First-principles data

According to LAK, MgZr2Rh (P4mm) has an electronic density of states near the Fermi level (within about 0.2 eV) of 0.478 states/eV per atom and an average vF of 4.040 10⁵ m/s.

At the r2SCAN level, monoclinic AsGa3PSb (Cm) (remark: doubtful: the gap is so narrow that the bands may be crossed or inverted) shows a computed Eg (direct) of 0.081 eV.

According to TASK, orthorhombic C2Si3 (Imm2) has an electronic density of states near the Fermi level (within about 0.2 eV) of 0.257 states/eV per atom.

At the optB88-vdW level, orthorhombic GeTiV (Pmmn) (remark: doubtful: it includes the strain energy of another functional's geometry) shows an E_f of -0.50 eV per atom.

According to r2SCAN+D3(BJ), monoclinic BrGaI2 (C2/m) (at 3 GPa) has a computed Eg (direct) of 2.684 eV.

At the PBEsol+DMFT level, tetragonal AlRuTi (I4mm) (applied [110]–[001] shear of +4.5%) shows a largest lasting magnetic moment of any d shell in the paramagnetic regime of 0.298 μB, a largest unscreened (instantaneous) d-shell local moment of 1.613 μB and a mass enhancement factor of 1.228.

According to LDA, orthorhombic Cu2Rb2SeTe (Amm2) has a computed Eg (direct) of 1.341 eV.

At the PBEsol level, InAl2NAs2 (I-4m2) shows a compression modulus of 85 GPa.

At the PBEsol level, tetragonal Al4RuSc5 (P4/mmm) shows a lowest zone-center optical phonon frequency (negative if imaginary) of 87.38 1/cm, a ρab (phonon-limited, 300 K) of 22.49 μΩ·cm, a phonon resistivity ρph parallel to c at T = 300 K of 27.82 μΩ·cm, an electron-phonon coupling parameter of 0.179 and a mean free path of electrons at 300 K of 10.47 nm.

At the MACE-MPA-0 (machine-learned potential) level, monoclinic Mg2OTe3Zn2 (Cm) shows a lowest zone-center optical phonon frequency (negative if imaginary) of -156.7 1/cm.

According to SCAN+rVV10, cubic HfTa (Fd-3m) (fixed HfW cell) has an electronic density of states near the Fermi level (within about 0.2 eV) of 1.371 states/eV per atom and an average vF of 5.006 10⁵ m/s.

According to PBEsol, monoclinic H4Lu4S2SeTe (C2/m) has a directional harmonic mean hole mass ⟨1/mh*⟩⁻¹ of 0.188 m₀, a Voigt–Reuss–Hill shear modulus of 75.65 GPa, an aggregate Young's modulus Y (VRH) of 178.9 GPa, a Poisson's ratio from the Hill-averaged bulk and shear moduli of 0.182 and a longitudinal sound velocity vl (polycrystalline) of 4.648 km s⁻¹.